Calculated properties

AuPbTeF (P4/nmm), at 6 GPa
functional: HSE12s
calculated min. direct gap: 1.568 eV

Li3TeH (Pm-3m)
functional: hybrid DFT (HSE06)
calculated min. direct gap: 4.565 eV

Cs2Mg2AsSb (P4mm)
functional: DD-r2SCANH
calculated min. direct gap: 1.945 eV

Na2MgSiSe4 (I-42m), on the lattice of Na2CdSiSe4
functional: N12
calculated min. direct gap: 2.410 eV

rhombohedral Ti3Si4C7 (R3m, #160), -2% isotropic strain within the (10-10) plane
functional: DFT (r2SCAN)
calculated min. direct gap: 1.303 eV

tetragonal CdZnTe2 (I-42d, #122)
functional: evGW0@PBEsol
calculated min. direct gap: 1.758 eV

triclinic NaVOBr3Cl (P1, #1)
functional: DD-PBE0+SOC
calculated min. direct gap: 1.874 eV

tetragonal AcCuOTe (P4/nmm, #129), -1% isotropic strain within the (001) plane
functional: DFT-PBEsol
calculated min. direct gap: 1.067 eV

orthorhombic Al4BSb5 (Imm2, #44)
functional: HISS+SOC
calculated min. direct gap: 1.153 eV

orthorhombic bismuth metasilicate (Cmc2_1, #36), -1.5% isotropic strain within the (100) plane
functional: hybrid DFT (HSE06)
calculated min. direct gap: 4.211 eV

Mg4ZnO5 (I4/m), +1% biaxial strain in the (100) plane
functional: hybrid DFT (HSE06)
calculated min. direct gap: 5.578 eV

orthorhombic Cs3Au2I (Immm, #71)
functional: hybrid DFT (HSE06)
calculated min. direct gap: 3.340 eV

monoclinic InAlS2 (Cm, #8)
functional: HISS
calculated min. direct gap: 1.632 eV

tetragonal GeSi4 (I-4m2, #119), external pressure of 1.5 GPa
functional: GFN1-xTB (tight binding)
calculated min. direct gap: 0.390 eV

orthorhombic indium(III) oxide (Pbcn, #60), uniaxial strain ∥ [010]: -0.75%
functional: optB88-vdW
calculated min. direct gap: 1.066 eV
experiment: unstrained In2O3 (Ia-3): band gap = 2.7 eV

monoclinic Au2Ga2SSe3 (C2, #5)
functional: rev-vdW-DF2
calculated min. direct gap: 0.405 eV